Simulation summary

With r2SCAN, we obtain for D022 TiAl3 [I4/mmm] a magnetic moment of 0.00 Bohr magnetons per atom. Calculations on half-Heusler MgPtSb with r2SCAN yield a volume of 20.8 Å^3/atom.